Simulation summary

- SrPtAl [No. 189]: PET-OMAD-S (machine-learned potential) (remark: without LO-TO splitting) highest optical phonon frequency at Γ 314 cm^-1